Calculated properties

When RuO4 adsorbed on a full inhibitor layer of hexafluoroacetylacetone (enol) (bound by Hhfac + NH2* → C5HO2F6* + NH3; 1.7 per nm²), less one molecule per cell, on amorphous Si₃N₄ with 4.3×10¹⁴ cm⁻² NH₂ and 4.3×10¹⁴ cm⁻² NH (1.16 nm² cell, gas at 10 Pa) is calculated with transition-state theory on optB88-vdW//r2SCAN+rVV10 (remark: not checked against measurements; one patch of a glass that a learned potential made; the slab has a lower form; with estimated vibrations), the lg θeq for molecular adsorption at 250 °C, with no reactions considered is -4.0.
We ran r2SCAN on V_O defect in amorphous In-Zn oxide, In/Zn = 1/5 (mean over O sites bonded to 2 In + 2 Zn) (remark: a learned potential made the glass; not checked against measurements) and found that its site energy relative to the O-site mean in charge state +2 is 0.06 eV.